DFT results

| formula | symmetry | system | functional | remark | result | experiment |
|---|---|---|---|---|---|---|
| VPt3 | Pm-3m | - | vdW-DF-cx | - | lowest q = 0 optical phonon frequency ν_opt (minus sign if imaginary) 113.5 cm^-1 | - |
| orthorhombic Ru-Cu compound RuCu | #38 | - | r2SCAN | - | atomic volume 12.6 Å³/atom | - |
| LaCuAgGe2 | I-4m2 | - | MVS | - | computed energy gap 0.00 eV | - |
| CuAlS2 | P42/m | - | optPBE-vdW | - | computed energy gap 2.83 eV | CuAlS2 (I-42d): band gap = 3.45 eV |
| orthorhombic GaAl2P2N | #44 | - | r2SCAN | - | electron band mass 0.26 m0 | - |
| Zn4SSe3 | I-42m | +2% uniaxial strain along [001], other dimensions held | r2SCAN+rVV10+SOC | - | computed Eg^dir 1.843 eV | - |
| Ag2GeTe3 | Cmc21 | - | r2SCAN | - | formation energy per atom -0.09 eV/atom | - |
| Ga3PSb2 | P3m1 | +1.5% shear strain between [0001] and [11-20] | PBEsol | without LO-TO splitting | top zone-centre optical mode 339 cm^-1 | - |
| cubic Mg-Pt-Cu-In compound MgPtCuIn | #216 | - | optPBE-vdW | - | atomic volume 16.9 Å³/atom | - |
| tetragonal TiSnO4 (titanium tin oxide) | #119 | biaxially strained by +3% in the (001) plane | PBEsol | - | strain energy Es 15.70 meV atom⁻¹; direction-averaged in-plane stress σip (positive for tension) 6.674 GPa | - |
| orthorhombic scandium orthovanadate | #63 | - | LDA | - | mean clamped-ion dielectric constant 4.535; n∞ (orientational average) 2.130 | - |
| rhombohedral RbK2Cu3As2 (rubidium potassium copper arsenide) | #166 | - | LDA | - | electron band mass 0.29 m0 | - |